Simulation summary

Within r2SCAN on HSE06 geometries, the point defect As_Si in beta-Si3N4 (P63/m) (charge 0, spin 1/2, about Cs symmetry, nucleus: N with 2 Si at 1.68 to 1.71 Å and 1 As at 1.93 Å, 1.93 Å from the atom with the most spin, mean of 2 alike) (remark: this charge is never the stable one) is found to have a quadrupole coupling eQVzz/h of ¹⁴N of -2.44 MHz and a net spin on the atom (in its Voronoi cell) of 0.224 electrons.
the reaction AlCpCl* → Al(Cp)* + Cl* on Al/Co-terminated CoAl(110) was studied in rev-vdW-DF2, where its Al-Cl distance in the transition state (breaking bond) equals 2.79 Å, its magnitude of the transition state's imaginary frequency (rigid slab) equals 103 cm-1, its net Bader charge on the adsorbate in the transition state equals -0.57 e and its zero-point correction to the forward barrier equals -0.02 eV.
Within LAK on r2SCAN geometries, an O atom (neighbours Ga at 1.92 Å (which has 4 O), Zn at 1.99 Å (4 O), Zn at 2.06 Å (4 O), In at 2.28 Å (6 O); 2.36 Å from the defect) at an O vacancy holding one H (charge +1; as H on metal; the missing O was bonded to 2 Ga and 1 Zn; nearest metals Ga at 1.7 Å, Ga at 1.9 Å, Zn at 2.0 Å, In at 3.2 Å and Zn at 3.4 Å) in In-Ga-Zn oxide (amorphous, 1:1:2 metal atomic ratio) (remark: such values missed their lab check; a learned potential made the glass) is found to have a quadrupole coupling C_Q of ¹⁷O of 2.18 MHz and a field-gradient asymmetry η of 0.31.
Within rev-vdW-DF2, the surface step AlH2(N(CH3)2)* → AlH(N(CH3)2)* + H* on the Al/Ir-terminated IrAl(110) surface (remark: this method missed its lab check; a bond is so stretched that an adsorbate may be little more than its pieces) is found to have an activation barrier from the adsorbed reactant of 0.13 eV.
polar orthorhombic (Pca21) ZrO2 with C on 3.12% of the cation sites (stress-free, one quasi-random Zr31CO64 cell) was studied in HSE06 on r2SCAN+rVV10 geometries (remark: not checked against measurements), where its theoretical band gap (counting any defect levels) equals 5.2 eV.
Within HSE06 on r2SCAN geometries, an O atom (bonded to 2 In and 2 Zn; 3.00 Å from the defect) at an O vacancy (charge 0; the missing O was bonded to 3 In and 1 Ga; nearest metals In at 1.3 Å, Ga at 2.0 Å, In at 2.4 Å, In at 2.5 Å and Zn at 3.1 Å) in In-Ga-Zn oxide (amorphous, 1:2:1 metal atomic ratio) (remark: such values missed their lab check; a learned potential made the glass) is found to have a quadrupole coupling C_Q of ¹⁷O of -2.05 MHz.
The point defect O_P in InP (charge 0, spin 1/2, about Td symmetry, nucleus: P with 4 In at 2.56 to 2.57 Å, 8.32 Å from the atom with the most spin, mean of 12 alike) was studied in PBEsol on HSE06 geometries (remark: the isotropic part lacks core polarization; in a test radical the isotropic part was over 25% off the all-electron value), where its isotropic ³¹P hyperfine coupling a equals 25.8 MHz and its axial ³¹P hyperfine coupling b (A∥ = a + 2b) equals 1.86 MHz.
Within optB88-vdW//rev-vdW-DF2, *CCCH2CH(O)O + *O → *CCCHCH(O)O + *OH on W(110) (remark: not checked against measurements) is found to have a reaction energy (each species adsorbed separately) of 1.51 eV.